{"formula": "Bi2 Gd1 La1 Pt2", "sg": "P4̄m2", "case": "SL with (m, n) = (1, 1)", "xc": "RPBE", "magnetic moment [μB per atom]": 1.2}
{"formula": "Co1 Cu1 Ni2", "sg": "P3m1", "xc": "GGA-PBEsol", "magnetic moment [μB per atom]": 0.7}
{"formula": "Heusler TiCo2Sn", "sg": "Fm-3m", "xc": "GGA-PBEsol", "magnetic moment [μB per atom]": 0.5, "lab value": "saturation moment per atom 0.49 μB (full Heusler)"}
{"formula": "Mn1 O6 Sr2 W1", "sg": "Fm3̄m", "xc": "GGA-PBEsol", "magnetic moment [μB per atom]": 0.3}
{"formula": "Mo1 Nb1 S1 Se1 Te2", "sg": "P3m1", "case": "SL with (m, n) = (2, 2)", "xc": "DFT-LDA", "magnetic moment [μB per atom]": 0.0}
{"formula": "Fe2MnCoPd2Ni2", "sg": "Pmmm", "case": "1 + 1 superlattice", "xc": "DFT-LDA", "magnetic moment [μB per atom]": 1.5}
{"formula": "Fe1 Ni1 Pd1 Pt1", "sg": "P4/mmm", "case": "SL with (m, n) = (1, 1)", "xc": "WC", "magnetic moment [μB per atom]": 1.1}
{"formula": "Co1 Rh1", "sg": "P4/nmm", "case": "SL with (m, n) = (4, 4)", "xc": "GGA-PBE", "magnetic moment [μB per atom]": 0.9}
{"formula": "Cr2 Se2 Te1", "case": "two-dimensional (2D) nanosheet, bilayer, 180° twist, Te on top of Cr", "xc": "LDA+U", "magnetic moment [μB per atom]": 1.2}
{"formula": "Cr1 Se2", "case": "two-dimensional (2D) nanosheet, parallel-stacked bilayer with Se directly above non-interfacial Se", "xc": "r2SCAN+rVV10", "magnetic moment [μB per atom]": 0.8}
{"formula": "O4 Ti1 V1", "sg": "Cmmm", "case": "SL with (m, n) = (1, 1)", "xc": "GGA-PBE", "magnetic moment [μB per atom]": 0.2}
{"formula": "In2 Mn1 Ni1", "sg": "P4/mmm", "xc": "PBE+D2", "magnetic moment [μB per atom]": 0.8}
{"formula": "FeCo2CSn", "sg": "P4/mmm", "xc": "r²SCAN", "magnetic moment [μB per atom]": 0.7}
{"formula": "Cu3Au-type Ni₃Pt", "xc": "revPBE", "magnetic moment [μB per atom]": 0.6, "lab value": "saturation moment per atom 0.415 μB (Cu3Au type, 0 K, ordered state)"}
{"formula": "RhNiCu", "sg": "Imm2", "xc": "GGA-PBEsol", "magnetic moment [μB per atom]": 0.4}
{"formula": "Mn3 Sn2 V3", "sg": "P6̄m2", "xc": "PW91", "magnetic moment [μB per atom]": 0.4}
{"formula": "Co", "sg": "Fm3̄m", "xc": "r²SCAN", "magnetic moment [μB per atom]": 1.8, "lab value": "saturation moment per atom 1.7 μB (fcc, bulk phase value)"}
{"formula": "BaSrMn2O6", "sg": "P-3m1", "case": "2 + 2 superlattice", "xc": "r²SCAN", "remark": "not the ground state", "magnetic moment [μB per atom]": 0.6}
{"formula": "Co1 Cu2 Ni2 Rh1", "sg": "P3m1", "case": "SL with (m, n) = (2, 2)", "xc": "GGA-PBEsol", "magnetic moment [μB per atom]": 0.5}
{"formula": "Co4 Ir1 Pd1 Pt2", "sg": "P2/c", "case": "SL with (m, n) = (2, 2)", "xc": "GGA-PBEsol", "magnetic moment [μB per atom]": 1.1}
{"formula": "B4 Co1 Fe2 Ni1", "sg": "Pm", "case": "SL with (m, n) = (1, 1)", "xc": "DFT-LDA", "magnetic moment [μB per atom]": 0.2}
{"formula": "Co1 Fe2 Mn2 Ni1", "sg": "P4mm", "case": "SL with (m, n) = (1, 1)", "xc": "r²SCAN", "magnetic moment [μB per atom]": 2.4}
{"formula": "B4 Fe2 Ni1 Pt1", "sg": "Pm", "case": "SL with (m, n) = (1, 1)", "xc": "GGA-PBE", "magnetic moment [μB per atom]": 0.0}
{"formula": "Se2 Te2 V1 W1", "sg": "P3m1", "xc": "DFT-LDA", "magnetic moment [μB per atom]": 0.1}